Calculated properties

formula, functional, remark, result
"ZnGeAs₂ (100) deposited on ZnGeP₂ (100), coincidence cell 3", r2SCAN+rVV10 with HSE06 band edges, not checked against measurements, VBO (ZnGeAs₂ − ZnGeP₂) 0.49 eV; CBO (ZnGeAs₂ − ZnGeP₂) -0.36 eV
"CuGaSe₂ (103) deposited on CuInSe₂ (103), coincidence cell 2", r2SCAN+rVV10 with dielectric-dependent hybrid r2SCAN band edges, not checked against measurements, VBO (CuGaSe₂ − CuInSe₂) 0.08 eV; CBO (CuGaSe₂ − CuInSe₂) 0.62 eV
MgS (100) deposited on Sr₃P₂O₈ (011̄2), r2SCAN+rVV10 with HSE06 band edges, -, VBO (MgS − Sr₃P₂O₈) 2.75 eV; CBO (MgS − Sr₃P₂O₈) -0.95 eV
SiO₂ (100) (P4₁2₁2) deposited on NdSe₂ (100), r2SCAN+rVV10 with HSE06 band edges, 4f levels left out, VBO (SiO₂ − NdSe₂) -4.10 eV; CBO (SiO₂ − NdSe₂) 3.01 eV
ScAlO₃ (110) deposited on Si₂N₂O (010), r2SCAN+rVV10 with HSE06 band edges, -, VBO (ScAlO₃ − Si₂N₂O) -0.32 eV; CBO (ScAlO₃ − Si₂N₂O) -0.44 eV
P42/nmc HfO2(100) on P42/n Ag4SiO4(111), r2SCAN+rVV10 with HSE06 band edges, -, VBO (HfO₂ − Ag₄SiO₄) -1.86 eV; CBO (HfO₂ − Ag₄SiO₄) 2.65 eV
P63/mmc MoS2(0001) on Fm-3m PbSe(111), r2SCAN+rVV10 with HSE06 band edges, -, VBO (MoS₂ − PbSe) -1.01 eV
InP (100) deposited on YCuO₂ (112̄0), r2SCAN+rVV10 with HSE06 band edges, -, VBO (InP − YCuO₂) 1.20 eV; CBO (InP − YCuO₂) -1.35 eV
MgGeP₂ (110) deposited on CuAlSe₂ (110), r2SCAN+rVV10 with dielectric-dependent hybrid r2SCAN band edges, not checked against measurements, VBO (MgGeP₂ − CuAlSe₂) -0.07 eV; CBO (MgGeP₂ − CuAlSe₂) -0.37 eV
Pmc21 AlInN2(110) [wurtzite (10-10)] on R-3m TlErS2(0001), r2SCAN+rVV10 with HSE06 band edges, 4f levels left out, VBO (AlInN₂ − TlErS₂) -1.73 eV; CBO (AlInN₂ − TlErS₂) -1.03 eV
P₂O₅ (100) deposited on cubic SrZrO₃ (110), r2SCAN+rVV10 with HSE06 band edges, -, VBO (P₂O₅ − SrZrO₃) -2.39 eV; CBO (P₂O₅ − SrZrO₃) 0.37 eV
R-3m SmSI(0001) on P-3m1 ZrSe2(0001), r2SCAN+rVV10 with HSE06 band edges, 4f levels left out, VBO (SmSI − ZrSe₂) -0.58 eV; CBO (SmSI − ZrSe₂) 1.75 eV